First-principles data

According to PBEsol, a Bi atom occupying a Sn lattice site in a sheet of PtSe4Sn (25% Bi) has a z_max − z_min of the atomic positions of 3.088 angstrom, an average distance from the dopant site to its 6 nearest neighbors of 2.825 angstrom and an areal strain based on area per atom of 0.953 %.